First-principles data

r²SCAN gives Al2 Fe3 Ge1 in #123 (remark: doubtful: it relaxed to a cell whose proportions differ from the given one's by over 8%) a net spin moment of 1.0 Bohr magnetons per atom. r²SCAN gives Mn2 Sb2 Yb1 in #164 (remark: not the ground state) a net spin moment of 1.9 Bohr magnetons per atom. r2SCAN+rVV10 predicts that Cr1 Mo1 Pt8 V2 in #69 (remark: not the ground state; doubtful) has a net spin moment of 0.1 Bohr magnetons per atom. PBEsol predicts that Co4 Ta1 W1 in #65 has a net spin moment of 0.4 Bohr magnetons per atom. AM05+SOC predicts that barium hexafluoroiridate(IV) in #166 has a net spin moment of 0.0 Bohr magnetons per atom. HSE06 predicts that Cr1 Hf1 N3 Ti1 in #44 has a net spin moment of 0.4 Bohr magnetons per atom. r2SCAN+rVV10 predicts that Co6 Ga3 Nb2 Ti1 in #71 has a net spin moment of 0.4 Bohr magnetons per atom. r²SCAN gives In2ScTi5Ag4 in I4/mmm a net spin moment of 0.5 Bohr magnetons per atom. HSE06 gives Au1 Nd2 Si2 Zn1 in #187 (under 6 GPa pressure) (remark: doubtful: the run may have ended in a false, metastable or unconverged electronic or spin state) a net spin moment of 1.2 Bohr magnetons per atom. HSE06 gives Cd1 Mn2 O4 Zn1 in #121 (in the unit cell of Mg2CdZnO4) a net spin moment of 1.2 Bohr magnetons per atom. r²SCAN predicts that corundum-type vanadium(III) oxide in #167 (-1.2% biaxial strain parallel to (10-10)) has a net spin moment of 0.8 Bohr magnetons per atom. r2SCAN+SOC predicts that Co3GeAl2 in P4/mmm has a net spin moment of 0.3 Bohr magnetons per atom. HSE06 gives Ba3 Se5 V1 in #140 a net spin moment of 0.1 Bohr magnetons per atom. HISS predicts that Bi2 Br1 O4 Tm1 in #123 (-1.5% biaxial strain parallel to (001)) (remark: doubtful: the run may have ended in a false, metastable or unconverged electronic or spin state) has a net spin moment of 0.2 Bohr magnetons per atom. r²SCAN gives 1T-manganese diselenide in #164 ((0001)-plane biaxial strain: +2.25%, cell clamped out of plane) a net spin moment of 1.0 Bohr magnetons per atom. In the lab, MnSe2 (P-3m1) shows a saturation moment per atom of 1.3 μB (monolayer, film, approximate, MBE-grown on GaSe-seeded GaAs). PBEsol gives F6 Lu1 Ni1 in #148 a net spin moment of 0.1 Bohr magnetons per atom.